Computed values

Ruddlesden-Popper barium orthostannate (space group I4/mmm); a search for surface states (r2SCAN); computed extent of unoccupied surface states into the band gap: 0.18 eV; computed energy by which filled surface states extend into the bandgap: 0.16 eV; computed energy range of the band gap covered by surface states: 0.34 eV
Sc3AsTe3 (space group Pm-3m); r2SCAN+rVV10; shear modulus μ: 42 GPa; Young's modulus (Y): 104 GPa
La3Ta2N6 (001) (space group I4/mmm); DFT (r2SCAN); E_ads(F) from r2SCAN: -2.52 eV
PrNi2Pt3 (space group P6/mmm); DFT (r2SCAN); ρ_calc: 13.99 g/cm^3; energy relative to the most stable decomposition products: -15 meV per atom; N(E_F): 0.79 per eV per atom
La2SnS5 (space group Pbam); r2SCAN+rVV10; net magnetization: 0.00 μB per atom
Sc2SeS2 (space group Fddd); G0W0 from r2SCAN; computed difference between the direct and fundamental G0W0 band gaps without excitonic effects: 0.00 eV
Mn2Ge3O8 (space group C2/m), neutral V_O, O-rich chemical potentials; DFT (r2SCAN); defect formation enthalpy ΔH_f: 4.78 eV
ZrReSi (space group P-62m); DFT (r2SCAN); ρ_calc: 10.56 g/cm^3; atomisation energy per atom: 6.80 eV/atom; N(E_F): 0.241 per eV per atom
Zr6ZnGa (201) (space group Pm-3); DFT (r2SCAN); WF: 3.82 eV
Li2Mg2Cu (space group R-3m); DFT (r2SCAN); net magnetization: 0.00 μB per atom
LiCd2InTe4 (space group I-42m), neutral V_Te; r2SCAN+rVV10; change in total supercell magnetisation on introducing a vacancy: 0.00 Bohr magnetons
Cu5Au4 (100) (space group I4/mmm); DFT (r2SCAN); surface energy: 1.33 J/m²